DFT results

At the PBEsol+DMFT level, the (11-20) facet of Ba2RhNi (R3m) (film thickness 6.4 Å) shows a largest paramagnetic-state d-shell local moment at long times of 0.342 μB, a largest instantaneous d-shell magnetic moment of 1.059 μB and a mass enhancement m*/m of 1.513.
At the PBEsol+DMFT level, Cr substituting for Fe (next to 8 Fe) in Mn7Fe9 (Pm-3m) (1 in 18) shows a largest paramagnetic-state d-shell local moment at long times of 2.036 μB and a largest instantaneous d-shell magnetic moment of 2.717 μB.
According to PBEsol+DMFT, a neutral Sr vacancy in Sr2TiTaO6 (Fm-3m) (30-atom cell) has a largest paramagnetic-state d-shell local moment at long times of 0.034 μB and a largest instantaneous d-shell magnetic moment of 1.136 μB.
At the PBEsol+DMFT level, Pt4NiCo5 (Cmmm) shows a largest paramagnetic-state d-shell local moment at long times of 1.407 μB, a largest instantaneous d-shell magnetic moment of 1.843 μB and a mass enhancement m*/m of 3.362.
At the PBEsol+DMFT level, a Mo-for-Ta substitution in Ta2GaC MAX phase (1 out of 16) shows a largest paramagnetic-state d-shell local moment at long times of 0.072 μB and a largest instantaneous d-shell magnetic moment of 1.744 μB.
According to PBEsol+DMFT, the (10-10) facet of TaFeB (P-62m) (film thickness 10.2 Å) has a largest paramagnetic-state d-shell local moment at long times of 0.499 μB, a largest instantaneous d-shell magnetic moment of 1.879 μB and a mass enhancement m*/m of 1.467.
At the PBEsol+DMFT level, a neutral vacant C site (next to 3 V and 3 Zr) in ZrV3C4 (R-3m) (32 atoms/cell) shows a largest paramagnetic-state d-shell local moment at long times of 0.167 μB and a largest instantaneous d-shell magnetic moment of 1.741 μB.
At the PBEsol+DMFT level, MnAl2Ge (Cmcm) shows a largest paramagnetic-state d-shell local moment at long times of 0.654 μB, a largest instantaneous d-shell magnetic moment of 1.963 μB and a mass enhancement m*/m of 1.912.
According to PBEsol+DMFT, a Sc-for-Ga substitution in D03 Fe3Ga (dopant: Sc, 25%) has a largest paramagnetic-state d-shell local moment at long times of 2.380 μB and a largest instantaneous d-shell magnetic moment of 2.650 μB.
At the PBEsol+DMFT level, an Al-for-Ni substitution in CoNiCu5 (I4mm) (1 out of 5) shows a largest paramagnetic-state d-shell local moment at long times of 1.094 μB and a largest instantaneous d-shell magnetic moment of 1.658 μB.
At the PBEsol+DMFT level, RhGaSe3 (P21/m) shows a largest paramagnetic-state d-shell local moment at long times of 0.000 μB and a largest instantaneous d-shell magnetic moment of 1.166 μB.
According to PBEsol+DMFT, a neutral vacant O site (next to 1 Fe and 1 Ta) in Ba3FeTa2O9 (P-3m1) (30 atoms/cell) has a largest paramagnetic-state d-shell local moment at long times of 3.848 μB and a largest instantaneous d-shell magnetic moment of 3.876 μB.
According to PBEsol+DMFT, L12 TiIr3 has a largest paramagnetic-state d-shell local moment at long times of 0.069 μB and a largest instantaneous d-shell magnetic moment of 1.565 μB.
At the PBEsol+DMFT level, Co7Ni2Cu (P3m1) shows a largest paramagnetic-state d-shell local moment at long times of 0.835 μB and a largest instantaneous d-shell magnetic moment of 1.641 μB.
At the PBEsol+DMFT level, the (100) facet of Mn2AlSi (I4/mmm) (film thickness 3.7 Å) shows a largest paramagnetic-state d-shell local moment at long times of 3.242 μB and a largest instantaneous d-shell magnetic moment of 3.438 μB.
At the PBEsol+DMFT level, L12 CrPd3 shows a largest paramagnetic-state d-shell local moment at long times of 4.172 μB and a largest instantaneous d-shell magnetic moment of 4.286 μB.
According to PBEsol+DMFT, a neutral vacant Na site (site 1 of 2) in Na2MnSnSe4 (I-4) (32 atoms/cell) has a largest paramagnetic-state d-shell local moment at long times of 4.791 μB and a largest instantaneous d-shell magnetic moment of 4.814 μB.
According to PBEsol+DMFT, Hf2RhAl3 (R-3m) has a largest paramagnetic-state d-shell local moment at long times of 0.059 μB and a largest instantaneous d-shell magnetic moment of 1.183 μB.
According to PBEsol+DMFT, PtNi3 (R-3m) has a largest paramagnetic-state d-shell local moment at long times of 0.408 μB, a largest instantaneous d-shell magnetic moment of 1.060 μB and a mass enhancement m*/m of 2.397.
At the PBEsol+DMFT level, a Ta-for-Nb substitution in Sr3Nb2O7 (I4/mmm) (1 out of 4) shows a largest paramagnetic-state d-shell local moment at long times of 0.355 μB and a largest instantaneous d-shell magnetic moment of 1.560 μB.
According to PBEsol+DMFT, a neutral vacant Si site in Tl2MnSiSe4 (I-42m) (32 atoms/cell) (remark: not the ground state) has a largest paramagnetic-state d-shell local moment at long times of 4.734 μB and a largest instantaneous d-shell magnetic moment of 4.764 μB.
At the PBEsol+DMFT level, a Re-for-Mo substitution in ZrWMo2S8 (P-6m2) (1 out of 6) shows a largest paramagnetic-state d-shell local moment at long times of 0.126 μB and a largest instantaneous d-shell magnetic moment of 1.739 μB.
At the PBEsol+DMFT level, a Zn-for-Mn substitution in YMnGe (Pnma) (1 out of 8) shows a largest paramagnetic-state d-shell local moment at long times of 3.223 μB and a largest instantaneous d-shell magnetic moment of 3.439 μB.
At the PBEsol+DMFT level, Hf2ZrTiO2 (C2/m) shows a largest paramagnetic-state d-shell local moment at long times of 0.071 μB, a largest instantaneous d-shell magnetic moment of 1.534 μB and a mass enhancement m*/m of 1.086.
According to PBEsol+DMFT, AlCoNiCu (Pmmm) has a largest paramagnetic-state d-shell local moment at long times of 0.482 μB, a largest instantaneous d-shell magnetic moment of 1.433 μB and a mass enhancement m*/m of 1.734.
At the PBEsol+DMFT level, FeCo2Ga (Fm-3m) shows a largest paramagnetic-state d-shell local moment at long times of 2.579 μB and a largest instantaneous d-shell magnetic moment of 2.785 μB.
According to PBEsol+DMFT, a thin (101)-oriented layer of La3Ti2N6 (roughly 8 angstroms thick, using the ordered phase's crystallographic axes, outermost titanium atoms replaced by chromium) has a largest paramagnetic-state d-shell local moment at long times of 0.838 μB, a largest instantaneous d-shell magnetic moment of 1.948 μB and a mass enhancement m*/m of 1.736.
At the PBEsol+DMFT level, Sc4ZrTi6Mn5P8 (Cmm2) shows a largest paramagnetic-state d-shell local moment at long times of 3.403 μB and a largest instantaneous d-shell magnetic moment of 3.588 μB.
At the PBEsol+DMFT level, a Pd-for-Sn substitution in Cu3Au-type Pt3Sn (1 out of 8) shows a largest paramagnetic-state d-shell local moment at long times of 0.110 μB and a largest instantaneous d-shell magnetic moment of 0.735 μB.
According to PBEsol+DMFT, Fe2Pt3Ni (P4/mmm) has a largest paramagnetic-state d-shell local moment at long times of 2.670 μB and a largest instantaneous d-shell magnetic moment of 2.875 μB.
At the PBEsol+DMFT level, the (110) facet of Ti2V2GaS8 (Imm2) (film thickness 4.8 Å) shows a largest paramagnetic-state d-shell local moment at long times of 2.345 μB and a largest instantaneous d-shell magnetic moment of 2.687 μB.
According to PBEsol+DMFT, a Ga-for-Ge substitution in CuInGeO4 (Cc) (1 out of 4) has a largest paramagnetic-state d-shell local moment at long times of 0.000 μB and a largest instantaneous d-shell magnetic moment of 0.233 μB.